Simulation summary

According to r2SCAN+rVV10, a parallel bilayer of GaSe-type GaTe sliding from AbbA BccB to AbbA CaaC stacking (sites lettered from the bottom, anions in capitals) has a lattice constant (fixed at the lone layer's) of 4.064 Å.
At the PBEsol level, a CuInP2S6-type monolayer of CuYP2S6 (relaxed from a polar start, dipole pointing up) (remark: not checked against measurements; another form is lower than the polar one) shows a lattice constant of 6.141 Å, a thickness between its outer atomic planes of 3.39 Å, an out-of-plane 2D polarization (positive upward) of 3.44 pC/m and an electrostatic potential step (vacuum above minus below) of 0.389 V.
According to LDA, a pair of identically oriented GaS monolayers undergoing interlayer slip from AbbA BccB to AbbA CaaC stacking (at -4% biaxial strain, sites lettered from the bottom, anions in capitals) (remark: not checked against measurements) has a lattice constant (fixed at the lone layer's with this strain) of 3.391 Å, a change in the electrostatic potential step (vacuum above minus below) of 45.9 mV, a switchable 2D polarization (half the magnitude of the change in the vertical dipole per area) of 0.203 pC/m, a sliding barrier of 10.15 meV per unit cell, a sliding barrier per area of 1.019 meV/Å² and a peak interlayer shear stress of 265 MPa.
According to LDA, a bilayer of α-In2Se3-type Ga2Te3 (fourfold side down) sliding from AbBcA BcCaB to AbBcA CaAbC stacking (sites lettered from the bottom, anions in capitals) (remark: not checked against measurements; a layer's own planes slip at some shifts, so it may keep its form only by symmetry) has a lattice constant (fixed at the lone layer's) of 4.038 Å.
According to optB86b-vdW, a bilayer of PtSSe (S-Pt-Se from the bottom) on PtSSe (Se-Pt-S from the bottom) sliding from AcB CaB to AcB AbC stacking (sites lettered from the bottom, anions in capitals) (remark: not checked against measurements) has a lattice constant (fixed at the lone layer's) of 3.625 Å, a change in the electrostatic potential step (vacuum above minus below) of 195.0 mV, a switchable 2D polarization (half the magnitude of the change in the vertical dipole per area) of 0.863 pC/m, a 2D elastic constant C11 of one layer of 77.1 N/m and a 2D elastic constant C12 of one layer of 21.2 N/m.
At the rev-vdW-DF2 level, a bilayer of MoSiGeN4 (N-Si-N-Mo-N-Ge-N from the bottom) on MoSiGeN4 (N-Ge-N-Mo-N-Si-N from the bottom) sliding from AbBcBbA BcCaCcB to AbBcBbA CaAbAaC stacking (sites lettered from the bottom, anions in capitals) (remark: not checked against measurements) shows a lattice constant (fixed at the lone layer's) of 2.955 Å, a change in the electrostatic potential step (vacuum above minus below) of -329.2 mV, a switchable 2D polarization (half the magnitude of the change in the vertical dipole per area) of 1.457 pC/m, a peak interlayer shear stress of 511 MPa, a 2D elastic constant C11 of one layer of 487.8 N/m and a 2D elastic constant C12 of one layer of 145.2 N/m.
According to LDA, a bilayer of HfSSe (S-Hf-Se from the bottom) sliding from AbC AcB to AbC BaC stacking (sites lettered from the bottom, anions in capitals) (remark: not checked against measurements) has a lattice constant (fixed at the lone layer's) of 3.618 Å, a change in the electrostatic potential step (vacuum above minus below) of -156.8 mV, a switchable 2D polarization (half the magnitude of the change in the vertical dipole per area) of 0.694 pC/m, a sliding barrier (out of AbC BaC stacking) of 14.38 meV per unit cell, a sliding barrier per area (out of AbC BaC stacking) of 1.268 meV/Å² and a sliding barrier (out of AbC AcB stacking) of 8.47 meV per unit cell.
At the optB86b-vdW level, a bilayer of WSSe (S-W-Se from the bottom) on WSSe (Se-W-S from the bottom) sliding from AbA BcB to AbA CaC stacking (at -2% biaxial strain, sites lettered from the bottom, anions in capitals) (remark: not checked against measurements) shows a lattice constant (fixed at the lone layer's with this strain) of 3.167 Å, a change in the electrostatic potential step (vacuum above minus below) of 125.5 mV, a switchable 2D polarization (half the magnitude of the change in the vertical dipole per area) of 0.556 pC/m, a 2D elastic constant C11 of one layer of 161.3 N/m and a 2D elastic constant C12 of one layer of 30.4 N/m.
According to rev-vdW-DF2, a bilayer of α-In2Se3-type In2Te3 (fourfold side up) on α-In2Se3-type In2Te3 (fourfold side down) sliding from AbBcA BcAaB to AbBcA CaBbC stacking (sites lettered from the bottom, anions in capitals) (remark: not checked against measurements; a layer's own planes slip at some shifts, so it may keep its form only by symmetry) has a lattice constant (fixed at the lone layer's) of 4.347 Å.
According to optB86b-vdW, MoSSe bilayer sliding from AbA BcB to AbA CaC stacking, lower layer Se-Mo-S and upper layer S-Mo-Se from the bottom (at -4% biaxial strain, sites lettered from the bottom, anions in capitals) (remark: not checked against measurements) has a lattice constant (fixed at the lone layer's with this strain) of 3.096 Å, a change in the electrostatic potential step (vacuum above minus below) of 119.4 mV, a switchable 2D polarization (half the magnitude of the change in the vertical dipole per area) of 0.529 pC/m, a 2D elastic constant C11 of one layer of 172.1 N/m and a 2D elastic constant C12 of one layer of 35.6 N/m.